Computed values

Calculations on the neutral oxygen vacancy (V_O) in CsGeO6I (space group P312, #149) (27-atom cell, μ_i = μ_i(pure element)) with SevenNet-l3i5 (machine-learned potential) yield an energy of formation of 1.10 eV.
With r2SCAN, we obtain for neutral antisite titanium on the ruthenium sublattice (Ti_Ru) in Ba2TiRuO6 (space group P4/mmm, #123) (40-atom cell, μ_i = μ_i(pure element)) an energy of formation of -7.02 eV.
With HSE06, we obtain for a neutral Tl-on-Rb antisite in RbTlS (space group R3m) (36-atom cell, from the pure elements) an energy of formation of 1.10 eV.
Calculations on the neutral sulfur vacancy (V_S) in Pu4SeS3 (space group Pm-3m, #221) (32-atom cell, μ_i = μ_i(pure element)) with PBEsol yield an energy of formation of 5.45 eV.
With MACE-MPA-0 (machine-learned potential), we obtain for a neutral In vacancy in V6MnIn (space group Pm-3) (32-atom cell, from the pure elements) an energy of formation of 1.60 eV.
Calculations on the neutral palladium vacancy (V_Pd) (next to 7 Ag, 1 Mg and 4 Pd) in MgPd6Ag5 (space group C2/m, #12) (36-atom cell, μ_i = μ_i(pure element)) with r2SCAN yield an energy of formation of 1.12 eV.
Calculations on the neutral carbon vacancy (V_C) (site 3 of 3) in ZrTi7C4 (space group Pm, #6) (36-atom cell, μ_i = μ_i(pure element)) with LDA (remark: doubtful: it includes the strain energy of another functional's geometry) yield an energy of formation of 3.26 eV.
With PBEsol, we obtain for neutral antisite scandium on the palladium sublattice (Sc_Pd) in ScTiPd2 (space group P4/mmm, #123) (32-atom cell, μ_i = μ_i(pure element)) an energy of formation of 1.91 eV.
Calculations on a neutral C vacancy in ZrTa2AlC2 (space group P63/mmc) (48-atom cell, from the pure elements) with PET-OMAD-S (machine-learned potential) yield an energy of formation of 2.11 eV.
With HSE06, we obtain for a neutral Zn vacancy (next to 2 Ag, 2 Hf and 7 Zn) in HfAgZn14 (space group Amm2) (32-atom cell, from the pure elements) (remark: doubtful: it includes the strain energy of another functional's geometry) an energy of formation of 0.54 eV.
With PBEsol, we obtain for neutral antisite silicon on the tin sublattice (Si_Sn) (site 4 of 5) in Si6GeSn5 (space group Cm, #8) (36-atom cell, μ_i = μ_i(pure element)) an energy of formation of -0.17 eV.
Calculations on neutral antisite aluminum on the arsenic sublattice (Al_As) (site 6 of 7) in Ga3Al5As7Sb (space group Cm, #8) (32-atom cell, μ_i = μ_i(pure element)) with r²SCAN+D3(BJ) (remark: doubtful: it includes the strain energy of another functional's geometry) yield an energy of formation of 3.99 eV.